Formula & Space group & Functional & net magnetization [Bohr magnetons per atom] \\
\hline
rhombohedral Cu$_2$O$_3$ & R-3c & r²SCAN & 0.00 \\
triclinic Sr$_6$MnIn(BO$_3$)$_6$ & P-1 & r2SCAN+U & 0.12 \\
tetragonal EuNi$_2$Si$_2$ & I4/mmm & r²SCAN & 0.00 \\
orthorhombic ZrFeSi & Pnma & r²SCAN & 0.67 \\
tetragonal CaFeC & P4/nmm & r2SCAN+rVV10 & 0.00 \\
monoclinic Ba$_4$RhSe & C2/m & r2SCAN+rVV10 & 0.15 \\
CuIr2O6 & P42/mnm & r²SCAN & 0.00 \\
rhombohedral BaIr & R-3m & r2SCAN+rVV10 & 0.43 \\